formula & space group & method & bulk modulus [GPa] \\
\hline
rutile O$_{2}$W & P4$_{2}$/mnm & DFT-LDA & 338 \\
CeFN & R$\bar{3}$m & SevenNet-0 (machine-learned potential) & 121 \\